Calculated properties

## orthorhombic CsAsO₂ (P2₁2₁2₁, No. 19)
r2SCAN+rVV10 results
ρ_calc: 4.30 g/cm³
ΔE vs. competing phases: 7 meV atom⁻¹
cohesive energy E_c: 4.05 eV atom⁻¹

## hexagonal ordered Hf₀.₂₅Zr₀.₅Ti₀.₂₅ (P6̄m2, No. 187)
r2SCAN meta-GGA results
ρ_calc: 7.81 g/cm³
ΔE vs. competing phases: 84 meV atom⁻¹
cohesive energy E_c: 5.55 eV atom⁻¹
DOS(E_F): 0.74 per eV per atom

## PaNi5H (F-43m)
r2SCAN meta-GGA results
ρ_calc: 10.70 g/cm³
cohesive energy E_c: 4.81 eV atom⁻¹
DOS(E_F): 0.202 per eV per atom

## tetragonal NaFe₂As₂ (I4/mmm, No. 139)
r2SCAN meta-GGA results
ρ_calc: 4.85 g/cm³
ΔE vs. competing phases: -11 meV atom⁻¹
cohesive energy E_c: 3.53 eV atom⁻¹
DOS(E_F): 0.15 per eV per atom

## tetragonal CsRhCd₄As₂ (P4/mmm, No. 123)
r2SCAN meta-GGA results
ρ_calc: 6.55 g/cm³
ΔE vs. competing phases: 183 meV atom⁻¹
cohesive energy E_c: 2.22 eV atom⁻¹
DOS(E_F): 0.25 per eV per atom

## monoclinic Li₃Y(BO₃)₂ (P2₁/c, No. 14)
r2SCAN meta-GGA results
ρ_calc: 3.03 g/cm³
ΔE vs. competing phases: 31 meV atom⁻¹
cohesive energy E_c: 5.98 eV atom⁻¹

## orthorhombic KNa₃Be₂I₈ (Pmc2₁, No. 26)
r2SCAN+rVV10 results
ρ_calc: 3.69 g/cm³
cohesive energy E_c: 2.82 eV atom⁻¹

## Cs₂SnI₆ double perovskite
optB86b-vdW results
ρ_calc: 4.88 g/cm³
ΔE vs. competing phases: -16 meV atom⁻¹
DOS(E_F): 0.07 per eV per atom

## rhombohedral RbVF₆ (R3̄, No. 148)
r2SCAN+rVV10 results
ρ_calc: 3.61 g/cm³
ΔE vs. competing phases: -169 meV atom⁻¹
cohesive energy E_c: 4.52 eV atom⁻¹

## tetragonal CsBrF (I4/mmm, No. 139)
rev-vdW-DF2 results
ρ_calc: 4.22 g/cm³
ΔE vs. competing phases: -22 meV atom⁻¹

## CaNi4B4 (P42/nmc)
r2SCAN meta-GGA results
ρ_calc: 6.01 g/cm³
cohesive energy E_c: 5.37 eV atom⁻¹
DOS(E_F): 0.472 per eV per atom

## Li2NiAl (F-43m)
r2SCAN meta-GGA results
ρ_calc: 3.25 g/cm³
ΔE vs. competing phases: 145 meV atom⁻¹
cohesive energy E_c: 3.04 eV atom⁻¹
DOS(E_F): 0.43 per eV per atom

## MgIr2Al (Fm-3m)
r2SCAN meta-GGA results
ρ_calc: 13.02 g/cm³
ΔE vs. competing phases: 6 meV atom⁻¹
cohesive energy E_c: 5.65 eV atom⁻¹
DOS(E_F): 0.23 per eV per atom

## trigonal Li₂CaC₆P (P3m1, No. 156)
DFT (PBE) results
ρ_calc: 2.10 g/cm³
ΔE vs. competing phases: 32 meV atom⁻¹
cohesive energy E_c: 5.87 eV atom⁻¹
DOS(E_F): 0.17 per eV per atom

## monoclinic RbTl₂BS₃ (P2₁, No. 4)
r2SCAN+rVV10 results
ρ_calc: 5.50 g/cm³
cohesive energy E_c: 3.77 eV atom⁻¹

## hexagonal CsYI₃ (P6₃/mmc, No. 194)
r2SCAN+rVV10 results
ρ_calc: 4.72 g/cm³
cohesive energy E_c: 3.50 eV atom⁻¹
DOS(E_F): 0.327 per eV per atom